With r²SCAN, we obtain for FrAu2CuSe2 (space group C2/m, No. 12) (same cell size and shape as FrAu2CuS2) (remark: without LO-TO splitting) a highest zone-center phonon of 309 cm⁻¹.